Relaxed structures from a DFT study of these cases:
- interstitial C in AuAl (P21/m)
- C at a vacancy of Au near Au on Al's site in AuAl (P21/m)
- interstitial C next to a vacancy of Al in AuAl (P21/m)
- off-center C on Au's site in AuAl (P21/m)
- the rearranged defect that replaces one Au with C in AuAl (P21/m)

They can include metastable forms and reference structures, such as a clean host or a free molecule. Learned potentials proposed many of the starting structures, and made any amorphous part.

A periodic cell (Al119Au120C), relaxed in r2SCAN:
240
Lattice="-5.8495 10.2845 -12.6805 5.8495 10.2845 12.6805 12.8921 10.2845 -6.3193" pbc="T T T"
Au 5.739 17.997 -15.881
Au 8.133 19.712 -15.929
Au 1.783 16.272 -15.806
Al 3.367 18 -14.727
Al 6.377 19.712 -13.87
Al 6.368 16.283 -13.839
Au 2.432 16.29 -12.79
Au 8.772 16.295 -12.797
Au 8.777 19.712 -12.823
Au 8.772 23.129 -12.797
Au 4.85 18 -12.586
Au -1.502 14.559 -12.516
Au 4.845 14.588 -12.545
Al 7.254 18.022 -11.559
Al 7.254 21.402 -11.559
Al 0.929 14.573 -11.523
Al 7.261 14.573 -11.532
Al -2.41 12.804 -10.681
Al 3.924 19.712 -10.66
Al 10.16 26.505 -10.653
Al 3.901 12.861 -10.617
Al 3.9 16.291 -10.639
Al 10.258 16.291 -10.643
Al 10.244 19.712 -10.641
Al 10.258 23.133 -10.643
Au -0.813 11.155 -9.503
Au 5.504 11.157 -9.495
Au 1.55 12.872 -9.471
Au -0.845 14.555 -9.515
Au 5.482 14.584 -9.53
Au 1.522 16.274 -9.478
Au 7.874 16.31 -9.525
Au 5.502 18.009 -9.533
Au 7.876 19.712 -9.48
Au 5.502 21.415 -9.533
Au 7.874 23.114 -9.525
Au 7.847 12.871 -9.438
Al -3.203 7.726 -8.422
Al -3.203 11.129 -8.422
Al 3.118 11.132 -8.371
Al 9.444 14.608 -8.372
Al 3.139 17.963 -8.433
Al 9.463 18.005 -8.371
Al 9.463 21.419 -8.371
Al 9.444 24.815 -8.372
Al 9.476 11.161 -8.337
Al 3.117 14.608 -8.333
Al -0.176 9.427 -7.47
Al 6.119 9.427 -7.48
Al -0.204 12.875 -7.46
Al 6.16 16.239 -7.504
Al 6.112 19.712 -7.453
Al 6.16 23.185 -7.504
Al 6.055 12.896 -7.445
Al -0.19 16.348 -7.426
Au 2.274 19.712 -6.684
Au 2.203 9.427 -6.422
Au 8.506 9.427 -6.445
Au 2.206 12.866 -6.45
Au 8.46 12.928 -6.447
Au 8.547 16.303 -6.444
Au 2.171 16.413 -6.369
Au 8.512 19.712 -6.42
Au 8.547 23.121 -6.444
Au -1.717 7.719 -6.257
Au -1.717 11.136 -6.257
Au -1.727 14.592 -6.255
Au 4.641 17.921 -6.274
Au 4.641 21.503 -6.274
Au 4.593 7.731 -6.215
Au 4.593 11.123 -6.215
Au 4.573 14.632 -6.18
Au 10.94 14.569 -6.224
Au 10.933 18.013 -6.205
Au 10.933 21.411 -6.205
Au 10.94 24.855 -6.224
Au 10.785 11.26 -6.097
Au 10.785 28.164 -6.097
Al 13.269 11.026 -5.321
Al 13.269 28.398 -5.321
Al 0.69 7.698 -5.192
Al 7.009 7.694 -5.197
Al 0.69 11.157 -5.192
Al 7.009 11.161 -5.197
Al 13.366 14.542 -5.208
Al 0.687 14.608 -5.229
Al 6.997 14.617 -5.177
Al 6.999 17.985 -5.164
Al 13.338 18.021 -5.163
Al 6.999 21.439 -5.164
Al 13.338 21.403 -5.163
Al 6.997 24.807 -5.177
Al 13.366 24.882 -5.208
Al 0.966 18.291 -4.775
Al 3.86 19.712 -4.502
Al 3.669 5.985 -4.302
Al 3.684 9.427 -4.262
Al 9.976 9.427 -4.298
Al 3.669 12.869 -4.302
Al 9.975 12.911 -4.269
Al 10.01 16.296 -4.284
Al 10.004 19.712 -4.267
Al 10.01 23.128 -4.284
Al 9.975 26.513 -4.269
Al 3.667 16.298 -4.222
C 2.042 19.712 -3.699
Au -1.089 4.285 -3.182
Au 1.302 5.951 -3.151
Au -1.058 7.715 -3.189
Au 5.258 7.691 -3.179
Au 1.312 9.427 -3.151
Au 7.619 9.427 -3.152
Au -1.058 11.14 -3.189
Au 11.589 11.143 -3.201
Au 5.258 11.164 -3.179
Au 13.96 12.834 -3.19
Au 1.302 12.904 -3.151
Au -1.089 14.57 -3.182
Au 5.262 14.563 -3.171
Au 11.611 14.586 -3.194
Au -1.111 17.833 -3.238
Au 11.611 24.838 -3.194
Au 13.96 26.59 -3.19
Au 7.632 12.867 -3.126
Au 1.299 16.227 -3.124
Au 7.635 16.296 -3.141
Au 13.978 16.325 -3.122
Au 5.218 18.014 -3.121
Au 11.587 18.002 -3.145
Au 7.63 19.712 -3.139
Au 13.968 19.712 -3.084
Au 5.218 21.41 -3.121
Au 11.587 21.422 -3.145
Au 7.635 23.128 -3.141
Au 13.978 23.098 -3.122
Al 2.588 18.292 -2.313
Al 2.588 21.132 -2.313
Al 2.906 4.294 -1.986
Al 2.876 7.685 -2.047
Al 9.216 11.139 -2.047
Al 2.876 11.17 -2.047
Al 2.906 14.561 -1.986
Al 9.237 14.584 -2.025
Al 9.213 18.009 -2.01
Al 9.213 21.415 -2.01
Al 9.237 24.84 -2.025
Al 12.217 12.857 -1.159
Al -0.479 2.505 -1.148
Al -0.438 6.004 -1.127
Al 5.857 5.994 -1.113
Al -0.441 9.427 -1.143
Al 5.872 9.427 -1.144
Al -0.438 12.851 -1.127
Al 5.857 12.861 -1.113
Al 5.894 16.221 -1.139
Al -0.479 16.35 -1.148
Al 12.187 16.275 -1.125
Al 5.906 19.712 -1.126
Al 12.223 19.712 -1.074
Al 12.187 23.149 -1.125
Al 5.894 23.203 -1.139
Au 1.935 2.497 -0.141
Au 1.968 6.018 -0.074
Au 1.961 9.427 -0.114
Au 8.288 9.427 -0.125
Au 1.968 12.837 -0.074
Au 8.282 12.85 -0.11
Au 8.296 16.278 -0.103
Au 14.611 16.274 -0.137
Au 1.935 16.357 -0.141
Au 2.114 19.712 -0.131
Au 8.284 19.712 -0.058
Au 8.296 23.146 -0.103
Au 14.611 23.15 -0.137
Au 4.369 17.959 -0.045
Au 14.617 19.712 0.016
Au 4.369 21.465 -0.045
Au 4.355 7.732 0.118
Au 4.355 11.123 0.118
Au 10.699 11.139 0.094
Au 10.694 14.552 0.136
Au 10.691 17.996 0.148
Au 10.691 21.428 0.148
Au 4.348 14.58 0.165
Al 6.758 7.711 1.136
Al 6.758 11.144 1.136
Al 13.11 14.566 1.148
Al 6.731 17.966 1.128
Al 6.731 21.458 1.128
Al 6.779 14.566 1.158
Al 13.107 17.954 1.179
Al 13.107 21.47 1.179
Al 9.749 12.848 2.041
Al 3.44 16.335 1.999
Al 3.535 19.712 2.003
Al 16.009 23.203 2.027
Al 3.456 6.033 2.077
Al 3.427 9.427 2.065
Al 3.456 12.822 2.077
Al 9.751 16.278 2.064
Al 9.79 19.712 2.076
Al 16.194 19.712 2.164
Au 7.399 9.427 3.121
Au 5.034 7.744 3.2
Au 5.034 11.111 3.2
Au 7.371 12.865 3.203
Au 5.005 14.585 3.165
Au 11.332 14.555 3.151
Au 7.399 16.268 3.209
Au 13.696 16.268 3.242
Au 5.037 17.984 3.178
Au 11.353 17.983 3.185
Au 7.394 19.712 3.159
Au 13.755 19.712 3.21
Al 8.988 11.176 4.247
Al 2.634 4.261 4.261
Al 8.966 14.531 4.347
Al 2.634 14.594 4.261
Al 8.967 18.007 4.31
Al 15.326 17.979 4.343
Al 2.684 7.747 4.37
Al 2.684 11.108 4.37
Al 11.904 16.243 5.236
Al 5.646 16.264 5.221
Al 5.69 9.427 5.292
Al 5.66 12.792 5.255
Au 14.31 16.212 6.233
Au 8.056 16.274 6.231
Au 8.021 12.726 6.311
Au 4.123 14.547 6.425
Au 4.165 7.752 6.522
Au 4.165 11.103 6.522
Au 10.423 14.507 6.501
Al 6.537 14.532 7.452
Al 6.816 10.849 7.905
Al 9.516 12.841 8.458
Au 4.739 11.306 9.443
Au 11.111 14.576 9.51
Au 7.149 12.912 9.557
Au 5.368 9.427 11.502

A periodic cell (Al119Au120C), relaxed in r2SCAN:
240
Lattice="-5.8495 10.2845 -12.6805 5.8495 10.2845 12.6805 12.8921 10.2845 -6.3193" pbc="T T T"
Au 1.763 16.263 -15.771
Au 5.714 17.975 -15.798
Au 8.085 19.712 -15.808
Al 3.334 17.991 -14.682
Al 6.371 16.251 -13.775
Al 6.355 19.712 -13.788
Au 8.773 16.262 -12.755
Au 8.771 19.712 -12.772
Au 8.773 23.162 -12.755
Au 2.445 16.259 -12.731
Au -1.491 14.538 -12.552
Au 4.845 17.974 -12.561
Au 4.864 14.531 -12.541
Al 0.929 14.5 -11.553
Al 7.31 14.484 -11.494
Al 7.262 17.989 -11.53
Al 7.262 21.435 -11.53
Al 3.875 12.829 -10.661
Al 10.273 26.672 -10.669
Al -2.44 12.836 -10.637
Al 3.998 16.239 -10.621
Al 10.256 16.247 -10.601
Al 3.951 19.712 -10.642
Al 10.246 19.712 -10.62
Al 10.256 23.176 -10.601
Au -0.854 11.122 -9.525
Au 5.445 11.179 -9.507
Au 1.526 12.835 -9.489
Au 5.558 14.459 -9.532
Au -0.827 14.552 -9.549
Au 1.584 16.24 -9.536
Au 7.881 16.241 -9.498
Au 5.528 18.001 -9.516
Au 7.878 19.712 -9.486
Au 5.528 21.423 -9.516
Au 7.881 23.183 -9.498
Au 8.004 12.585 -9.408
Al -3.214 7.71 -8.369
Al -3.214 11.144 -8.369
Al 3.115 11.138 -8.353
Al 3.167 14.516 -8.401
Al 9.436 14.478 -8.398
Al 3.151 17.965 -8.417
Al 9.441 17.987 -8.383
Al 9.441 21.437 -8.383
Al 9.436 24.946 -8.398
Al -0.228 9.427 -7.45
Al 6.142 12.813 -7.46
Al -0.219 12.852 -7.482
Al -0.173 16.221 -7.516
Al 6.143 16.224 -7.507
Al 6.125 19.712 -7.461
Al 6.143 23.2 -7.507
Al 6.08 9.427 -7.43
Au 2.198 12.854 -6.45
Au 2.243 16.219 -6.498
Au 8.546 16.254 -6.476
Au 2.282 19.712 -6.527
Au 8.546 23.17 -6.476
Au 2.19 9.427 -6.423
Au 8.505 9.427 -6.369
Au 8.519 12.831 -6.435
Au 8.533 19.712 -6.438
Au 4.633 17.948 -6.264
Au 4.633 21.476 -6.264
Au -1.731 7.695 -6.212
Au 4.59 7.709 -6.181
Au 4.59 11.146 -6.181
Au -1.731 11.16 -6.212
Au 4.631 14.539 -6.227
Au 10.923 14.526 -6.218
Au -1.721 14.57 -6.222
Au 10.923 17.993 -6.237
Au 10.923 21.431 -6.237
Au 10.923 24.898 -6.218
Au 10.903 11.288 -6.054
Au 10.903 28.136 -6.054
Al 0.779 17.978 -5.326
Al 0.68 7.696 -5.19
Al 0.68 11.159 -5.19
Al 13.325 14.545 -5.184
Al 0.691 14.564 -5.204
Al 7.038 14.553 -5.193
Al 7.037 17.963 -5.223
Al 13.324 17.954 -5.218
Al 7.037 21.461 -5.223
Al 13.324 21.47 -5.218
Al 7.038 24.871 -5.193
Al 13.325 24.879 -5.184
Al 7.004 7.697 -5.147
Al 7.004 11.158 -5.147
Al 13.346 11.171 -5.144
Al 13.346 28.253 -5.144
Al 3.745 19.712 -4.371
Al 3.665 5.995 -4.278
Al 3.67 9.427 -4.261
Al 10.007 9.427 -4.257
Al 3.665 12.86 -4.278
Al 3.693 16.264 -4.317
Al 10.001 16.274 -4.311
Al 10.036 19.712 -4.3
Al 10.001 23.15 -4.311
Al 9.951 12.918 -4.207
Al 9.951 26.506 -4.207
Au -0.883 17.975 -3.416
Au -1.077 4.218 -3.195
Au -1.073 7.705 -3.18
Au 1.293 9.427 -3.151
Au -1.073 11.15 -3.18
Au -1.077 14.637 -3.195
Au 5.271 14.57 -3.183
Au 1.353 16.252 -3.168
Au 5.275 17.991 -3.218
Au 11.601 17.979 -3.19
Au 1.412 19.712 -3.241
Au 7.647 19.712 -3.18
Au 13.97 19.712 -3.23
Au 5.275 21.433 -3.218
Au 11.601 21.445 -3.19
Au 1.292 5.981 -3.14
Au 5.243 7.705 -3.137
Au 7.616 9.427 -3.125
Au 5.243 11.15 -3.137
Au 11.563 11.164 -3.117
Au 1.292 12.874 -3.14
Au 7.613 12.877 -3.09
Au 13.95 12.873 -3.112
Au 11.59 14.604 -3.137
Au 7.646 16.292 -3.146
Au 13.974 16.285 -3.138
Au 7.646 23.131 -3.146
Au 13.974 23.139 -3.138
Au 11.59 24.82 -3.137
Au 13.95 26.551 -3.112
Al 2.908 17.999 -2.067
Al 2.908 21.425 -2.067
Al 2.914 4.286 -2.04
Al 2.857 7.71 -2.018
Al 2.857 11.145 -2.018
Al 9.183 11.148 -2.002
Al 2.914 14.569 -2.04
Al 9.22 14.593 -1.996
Al 9.248 18.018 -2.05
Al 9.248 21.406 -2.05
Al 9.22 24.831 -1.996
Al -0.462 2.517 -1.178
Al -0.462 16.338 -1.178
Al 5.885 19.712 -1.163
Al 12.293 19.712 -1.166
Al -0.469 5.953 -1.145
Al 5.876 5.973 -1.094
Al -0.446 9.427 -1.141
Al 5.883 9.427 -1.11
Al -0.469 12.902 -1.145
Al 5.876 12.882 -1.094
Al 12.221 12.889 -1.095
Al 5.858 16.319 -1.147
Al 12.228 16.33 -1.1
Al 5.858 23.105 -1.147
Al 12.228 23.094 -1.1
Au 1.895 19.712 -0.166
Au 1.956 2.557 -0.133
Au 1.96 5.968 -0.114
Au 1.958 9.427 -0.072
Au 8.296 9.427 -0.08
Au 1.96 12.887 -0.114
Au 8.294 12.881 -0.05
Au 1.956 16.297 -0.133
Au 8.293 16.338 -0.143
Au 14.64 16.327 -0.113
Au 8.294 19.712 -0.118
Au 14.701 19.712 -0.062
Au 8.293 23.086 -0.143
Au 14.64 23.096 -0.113
Au 4.362 7.706 0.119
Au 4.362 11.149 0.119
Au 10.694 11.165 0.12
Au 4.359 14.602 0.128
Au 10.714 14.608 0.14
Au 4.344 18.031 0.117
Au 10.734 18.06 0.13
Au 4.344 21.393 0.117
Au 10.734 21.364 0.13
Al 6.778 14.639 1.127
Al 6.761 18.022 1.142
Al 6.761 21.402 1.142
Al 6.772 7.711 1.159
Al 6.772 11.144 1.159
Al 13.159 14.655 1.187
Al 13.157 18.078 1.174
Al 13.157 21.346 1.174
Al 3.441 5.997 2.042
Al 3.494 9.427 2.041
Al 3.441 12.858 2.042
Al 3.409 16.304 2.043
Al 9.724 16.31 2.02
Al 3.383 19.712 2.031
Al 16.122 23.036 2.011
Al 9.847 12.901 2.059
Al 9.751 19.712 2.077
Au 7.433 12.9 3.145
Au 5.022 14.587 3.131
Au 11.408 14.681 3.149
Au 5.045 7.688 3.178
Au 7.418 9.427 3.173
Au 5.045 11.167 3.178
Au 7.375 16.304 3.192
Au 4.995 18.018 3.155
Au 11.294 17.961 3.173
Au 7.378 19.712 3.21
Au 13.853 16.554 3.272
Au 13.579 19.712 3.259
C 16.991 19.712 3.925
Al 2.666 4.295 4.301
Al 2.645 7.757 4.285
Al 2.645 11.098 4.285
Al 9 11.174 4.264
Al 2.666 14.56 4.301
Al 9.017 14.624 4.279
Al 8.964 18.002 4.327
Al 15.56 18.321 4.276
Al 15.56 21.103 4.276
Al 5.676 9.427 5.185
Al 5.676 12.919 5.165
Al 5.631 16.288 5.199
Al 11.992 16.326 5.22
Al 18.155 19.712 5.497
Au 8.092 12.92 6.183
Au 8.047 16.285 6.23
Au 14.368 16.309 6.246
Au 4.186 7.702 6.362
Au 4.186 11.153 6.362
Au 4.128 14.57 6.458
Au 10.48 14.601 6.453
Al 6.628 11.161 7.355
Al 6.541 14.575 7.477
Al 9.542 12.875 8.363
Au 4.966 11.164 9.264
Au 7.202 12.887 9.512
Au 11.12 14.569 9.498

A periodic cell (Al119Au120C), relaxed in r2SCAN:
240
Lattice="-5.8495 10.2845 -12.6805 5.8495 10.2845 12.6805 12.8921 10.2845 -6.3193" pbc="T T T"
Au 1.782 16.286 -15.818
Au 5.73 17.996 -15.838
Au 8.11 19.704 -15.797
Al 3.361 18.01 -14.708
Al 6.371 16.27 -13.794
Al 6.371 19.696 -13.783
Au 2.445 16.256 -12.827
Au 8.773 16.255 -12.764
Au 8.775 19.695 -12.757
Au 8.774 23.155 -12.756
Au 4.857 14.557 -12.552
Au 4.845 17.988 -12.562
Au -1.477 14.534 -12.537
Al 7.27 14.491 -11.54
Al 0.944 14.558 -11.519
Al 7.266 17.959 -11.512
Al 7.258 21.424 -11.532
Al 3.844 16.336 -10.652
Al -2.421 9.437 -10.619
Al -2.425 12.853 -10.605
Al 3.882 12.907 -10.602
Al 10.265 16.184 -10.599
Al 3.956 19.697 -10.628
Al 10.25 19.7 -10.606
Al 10.256 23.16 -10.613
Al 10.29 26.718 -10.602
Au -0.828 11.141 -9.502
Au 5.404 11.186 -9.48
Au -0.844 14.586 -9.515
Au 5.382 14.694 -9.508
Au 7.884 16.192 -9.486
Au 1.519 16.31 -9.472
Au 5.517 17.967 -9.508
Au 7.873 19.721 -9.486
Au 5.51 21.435 -9.512
Au 7.878 23.146 -9.496
Au 1.524 12.878 -9.449
Au 7.61 13.078 -9.307
Al -3.187 7.703 -8.366
Al -3.206 11.138 -8.362
Al 3.134 18.01 -8.368
Al 9.425 17.953 -8.403
Al 9.452 21.436 -8.37
Al 9.444 24.903 -8.413
Al 3.076 11.151 -8.322
Al 9.475 14.518 -8.31
Al 3.083 14.62 -8.334
Al -0.229 9.401 -7.455
Al -0.231 16.316 -7.454
Al 6.131 19.701 -7.476
Al 6.136 23.166 -7.48
Al 6.042 9.424 -7.418
Al 6.006 12.849 -7.357
Al -0.236 12.885 -7.45
Al 6.125 16.295 -7.444
Au 2.208 19.741 -6.466
Au 8.545 19.688 -6.461
Au 8.545 23.186 -6.461
Au 2.174 9.383 -6.422
Au 8.502 9.438 -6.434
Au 8.502 12.801 -6.441
Au 2.18 12.89 -6.414
Au 2.184 16.328 -6.415
Au 8.527 16.301 -6.422
Au -1.734 7.689 -6.198
Au 4.582 7.682 -6.188
Au -1.728 11.142 -6.218
Au 10.933 11.155 -6.17
Au -1.738 14.609 -6.2
Au 4.578 14.621 -6.177
Au 10.916 14.555 -6.158
Au 4.609 18.014 -6.21
Au 10.923 17.968 -6.247
Au 4.627 21.435 -6.249
Au 10.922 21.439 -6.227
Au 10.93 24.898 -6.249
Au 10.92 28.276 -6.167
Au 4.529 11.112 -6.149
Al 0.667 7.668 -5.168
Al 7 7.687 -5.182
Al 0.683 11.134 -5.201
Al 6.965 11.121 -5.172
Al 13.335 11.142 -5.152
Al 13.337 14.548 -5.165
Al 0.669 14.614 -5.178
Al 7.016 14.579 -5.185
Al 13.311 17.929 -5.235
Al 7.026 18.026 -5.173
Al 0.656 18.067 -5.196
Al 7.05 21.435 -5.23
Al 13.335 21.459 -5.225
Al 7.034 24.87 -5.191
Al 13.324 24.908 -5.221
Al 13.345 28.306 -5.181
Al 3.653 5.96 -4.281
Al 3.637 9.399 -4.253
Al 9.996 9.436 -4.272
Al 9.992 12.839 -4.268
Al 3.66 12.868 -4.264
Al 3.691 16.333 -4.268
Al 10.004 16.289 -4.268
Al 3.692 19.737 -4.308
Al 10.028 19.722 -4.307
Al 10.031 23.15 -4.308
Al 9.983 26.571 -4.287
Au -1.2 3.991 -3.29
Au 13.971 19.672 -3.259
Au 1.26 5.905 -3.15
Au -1.082 7.663 -3.179
Au 5.23 7.688 -3.159
Au 7.611 9.415 -3.155
Au -1.074 11.145 -3.187
Au 1.284 12.858 -3.159
Au 7.617 12.853 -3.168
Au -1.071 14.619 -3.188
Au 5.252 14.582 -3.16
Au 1.304 16.343 -3.166
Au 5.291 18.044 -3.172
Au 11.594 18.001 -3.181
Au -1.105 18.217 -3.223
Au 1.36 19.718 -3.16
Au 5.29 21.433 -3.199
Au 11.627 21.433 -3.187
Au 13.982 23.189 -3.207
Au 11.596 24.878 -3.191
Au 13.963 26.589 -3.15
Au 1.27 9.42 -3.139
Au 5.23 11.131 -3.145
Au 11.581 11.139 -3.123
Au 13.956 12.861 -3.109
Au 11.579 14.565 -3.147
Au 7.636 16.298 -3.141
Au 13.952 16.286 -3.135
Au 7.674 19.765 -3.138
Au 7.673 23.111 -3.149
Al 2.855 14.595 -2.057
Al 2.935 4.255 -2.035
Al 2.828 7.676 -2.043
Al 2.842 11.139 -2.02
Al 9.192 11.132 -2.022
Al 9.201 14.562 -2.028
Al 2.924 18.028 -2.036
Al 9.236 18.029 -2.042
Al 2.922 21.445 -2.047
Al 9.304 21.44 -1.994
Al 9.241 24.842 -2.049
Al -0.5 5.911 -1.195
Al -0.459 12.878 -1.151
Al -0.474 16.365 -1.209
Al 12.231 19.738 -1.156
Al 12.21 23.143 -1.157
Al -0.448 2.58 -1.136
Al 5.872 5.95 -1.133
Al -0.47 9.42 -1.139
Al 5.881 9.409 -1.132
Al 5.892 12.859 -1.139
Al 12.216 12.867 -1.096
Al 5.889 16.339 -1.138
Al 12.217 16.307 -1.108
Al -0.453 19.703 -1.114
Al 5.902 19.754 -1.125
Al 5.9 23.128 -1.136
Au 14.646 23.224 -0.297
Au 14.644 19.635 -0.241
Au 1.957 2.553 -0.108
Au 1.944 5.947 -0.149
Au 1.948 9.404 -0.095
Au 8.286 9.427 -0.08
Au 8.296 12.849 -0.095
Au 1.965 12.897 -0.12
Au 1.955 16.322 -0.145
Au 8.308 16.323 -0.135
Au 14.626 16.336 -0.075
Au 1.964 19.742 -0.114
Au 8.321 19.749 -0.106
Au 8.316 23.135 -0.112
Au 4.351 7.681 0.082
Au 4.355 11.141 0.091
Au 10.696 11.136 0.12
Au 4.374 14.601 0.066
Au 10.694 14.585 0.117
Au 4.378 18.04 0.129
Au 10.708 18.034 0.123
Au 4.375 21.44 0.142
Au 10.793 21.442 0.214
Al 13.314 21.424 1.049
Al 6.774 7.675 1.111
Al 6.762 11.147 1.134
Al 6.795 14.604 1.101
Al 6.803 18.027 1.15
Al 13.124 18.087 1.136
Al 13.121 14.618 1.161
Al 6.792 21.442 1.168
Al 15.955 22.694 1.913
Al 3.409 5.981 2.016
Al 3.482 9.415 2.008
Al 3.475 12.874 2.005
Al 9.795 12.872 2.046
Al 3.434 16.312 2.004
Al 9.743 16.271 2.033
Al 9.755 19.718 2.073
C 14.478 21.556 2.629
Au 5.029 7.685 3.12
Au 7.41 9.421 3.146
Au 5.034 11.148 3.142
Au 5.049 14.6 3.092
Au 7.409 12.871 3.155
Au 11.368 14.597 3.162
Au 7.397 16.282 3.193
Au 13.745 16.373 3.19
Au 5.022 17.999 3.152
Au 11.298 17.956 3.152
Au 7.389 19.706 3.22
Au 13.527 19.624 3.28
Al 2.614 11.114 4.203
Al 2.717 14.629 4.228
Al 2.644 4.31 4.324
Al 2.694 7.7 4.254
Al 8.978 11.145 4.277
Al 8.985 14.567 4.308
Al 8.972 17.978 4.317
Al 15.352 18.097 4.295
Al 15.404 21.263 4.322
Al 5.663 9.376 5.151
Al 5.652 12.885 5.157
Al 5.622 16.268 5.201
Al 11.966 16.286 5.212
Au 8.048 12.824 6.222
Au 8.035 16.268 6.236
Au 14.38 16.301 6.208
Au 4.153 11.111 6.274
Au 4.129 14.548 6.445
Au 4.124 7.769 6.464
Au 10.457 14.567 6.462
Al 6.465 11.125 7.466
Al 6.519 14.534 7.463
Al 9.552 12.845 8.365
Au 7.208 12.88 9.494
Au 11.137 14.554 9.489
Au 4.892 11.109 9.587
